DFT results

ScGa2PO7 (space group Cm) / LDA / shortest P–X distance (X in the first shell): 1.522 Å / maximum first-shell bond length around phosphorus: 1.561 Å
Ga3AlP4 (space group Cm) / PBE / shortest P–X distance (X in the first shell): 2.377 Å / maximum first-shell bond length around phosphorus: 2.396 Å
beta-Mg2P2O7 (space group C2/m) / PBEsol / shortest P–X distance (X in the first shell): 1.530 Å / maximum first-shell bond length around phosphorus: 1.579 Å
CsCrP2Se7 (space group C2) / PBE / shortest P–X distance (X in the first shell): 2.209 Å / maximum first-shell bond length around phosphorus: 2.327 Å